{"formula": "gas-phase formation of C2H4⁺ from Ir(C2H4)⁺ by elimination of atomic Ir", "xc": "ωB97M-V//ωB97X-D3(BJ)", "remark": "not checked against measurements; unsure, as CCSD(T) disagrees; includes a large, rough spin-orbit shift", "dissociation energy at 0 K [eV]": 4.69}
{"formula": "vacuum-separated Hf0.5Zr0.5O2 (011) slab containing 8 cation planes and constructed from the non-centrosymmetric orthorhombic structure (space group Pca2_1)", "case": "spontaneous polarization along c, Hf and Zr on alternating atomic planes, substitutional NH on O sites at 3 per 37 Å² of each surface", "xc": "r2SCAN+rVV10", "remark": "not checked against measurements", "bulk energy difference ΔE, parent phase minus monoclinic (P21/c) phase [meV per cation]": 38.7}
{"formula": "(101)-oriented α-cristobalite SiO2 with 4.9 single surface silanol groups per square nanometer", "case": "etch step (*O)SiF3 + CF4(g) → *OCF3 + SiF4(g) (CF4 breaking the last Si-O back bond; once the site has reacted with 2 HF), computational cell spanning 1.63 nm² in the surface plane", "xc": "HSE06-D3(BJ)//r2SCAN+rVV10 with a ωB97M-V cluster correction", "remark": "r2SCAN+rVV10 missed its lab check on barriers", "Ea (from the adsorbed state) [eV]": 3.12, "ΔE‡ measured from the separated reactants [eV]": 2.94, "backward activation energy Ea,b (adsorbed products as reference) [eV]": 3.04, "overall activation energy (maximum energy rise from any state to any later state, desorption included) [eV]": 3.12}
{"formula": "gas-phase reaction cyclo[C(CH2CH3)CH2CH2CH2CH2CH] → cyclo[C(CH2CH3)CH2CH2CH2CHCH] + H", "xc": "RPBE//PBE0-D3(BJ)", "remark": "not checked against measurements", "reaction enthalpy ΔrH at T = 298 K [kJ mol⁻¹]": 312.2}
{"formula": "In-Ga-Zn oxide (amorphous, 1:3:6 metal atomic ratio)", "case": "H atom (of a hydroxyl; nearest O at 1.005 and 1.65 Å; its O has Ga at 1.86 Å (which has 4 O), Zn at 1.91 Å (4 O)) at interstitial H (charge +1; as a hydroxyl; nearest metals Zn at 2.4 Å, Ga at 2.5 Å, Zn at 2.6 Å, Zn at 2.8 Å and Zn at 2.9 Å)", "xc": "LAK on r2SCAN geometries", "remark": "such values missed their lab check, which had only other elements; a learned potential made the glass", "²H quadrupole coupling C_Q (eQV_zz/h) [MHz]": 0.179, "asymmetry parameter η of the electric field gradient tensor": 0.11}
{"formula": "loss of one H atom from adsorbed CH3CHOH to the Mo(110) surface, leaving CH3CHO* and H*", "xc": "optB88-vdW//rev-vdW-DF2", "remark": "not checked against measurements", "reaction energy at infinite separation of the adsorbed species [eV]": -1.25}
{"formula": "Ir", "sg": "Fm-3m", "case": "(354) slab, off-cut from (111), not reconstructed", "xc": "RPBE on rescaled PBEsol geometries", "remark": "not checked against measurements", "E_surf [J/m^2]": 2.37}
{"formula": "solid Al(C14H26N3)(Et)2 (C14H26N3 has SMILES CC(C)(C)NCc1ccc(CNC(C)(C)C)[n-]1)", "case": "molecular crystal, space group P21/c, Z = 4 in the primitive cell", "xc": "r2SCAN-D4//rev-vdW-DF2", "remark": "the same calculation in rev-vdW-DF2 missed its lab check on differences between like compounds; the molecule's bonding changes as it leaves the crystal", "energy of sublimation in the static-lattice approximation [kJ mol⁻¹]": 136.7, "ΔH_sub(298 K) estimated as ΔE_static − 2RT [kJ mol⁻¹]": 131.7, "D4 dispersion contribution to the static sublimation energy [kJ mol⁻¹]": 82.2}
{"formula": "gaseous ZnCpEt", "case": "name: (cyclopentadienyl)(ethyl)zinc", "xc": "ωB97X-D3(BJ)", "net Hirshfeld charge on the Zn atom [e]": 0.44, "Hirshfeld charge on the Cp ligand [e]": -0.22, "Hirshfeld partial charge on the ethyl (Et) ligand [e]": -0.22}
{"formula": "cation-codoped polar orthorhombic HfO2 containing Gd (6.25% of cation sites) and Nb (6.25% of cation sites)", "case": "zero stress, single Hf28Gd2Nb2O64 SQS, homogeneous polarization switching via the tetragonal phase", "xc": "HSE06 on r2SCAN+rVV10 geometries", "remark": "not checked against measurements; probably an upper bound", "transition-state energy for polarization switching, relative to the initial polar state [meV per formula unit]": 55.7}
{"formula": "amorphous Ga-Zn oxide (Ga:Zn = 1:1)", "case": "O atom (of those within 4 Å) whose 1s level changes most at interstitial H (charge -1)", "xc": "LAK ΔSCF on r2SCAN geometries", "remark": "not checked against measurements; a learned potential made the glass; some sites include a lasting rearrangement of the glass; most sites probably have a lower form", "1σ of the O 1s CLS (N = 8 sites) [eV]": 0.38}
{"formula": "gaseous benzotriazole", "xc": "B2GP-PLYP-D3(BJ)//ωB97X-D3(BJ)", "remark": "more diffuse functions might bind the anion more; the ion is at best metastable; a dipole-bound anion wouldn't show in this basis", "adiabatic electron affinity (EA_a) [eV]": -0.20}